| Formula | Case | Method | Remark | log_10 k(100 °C) for barrier crossing by the adsorbed reactant (k in s⁻¹) | log_10 k(200 °C) for barrier crossing by the adsorbed reactant (k in s⁻¹) | log_10 k(300 °C) for barrier crossing by the adsorbed reactant (k in s⁻¹) | log_10 k(400 °C) for barrier crossing by the adsorbed reactant (k in s⁻¹) |
|---|---|---|---|---|---|---|---|
| hydroxylated α-cristobalite SiO2(101) (single silanols, 4.9 OH/nm²) | reaction O-AlMe(OiPr)* + H2O → O-AlMe(OH)* + iPrOH (co-reactant's ligand exchange; following O-H* + AlMe2(OiPr) → O-AlMe(OiPr)* + CH4; the grafted Al is bonded to one O and one OH of the surface), 1.63 nm² cell | transition-state theory on RPBE//r2SCAN+rVV10 | r2SCAN+rVV10 missed its lab check on barriers; the products lie above the transition state | 9.4 | 9.9 | 10.2 | 10.4 |